With PBEsol0, we obtain for Al₃AsNP (Imm2) (-3% biaxial strain in the (001) plane, other dimensions held) a computed direct gap E_g,dir of 1.629 eV.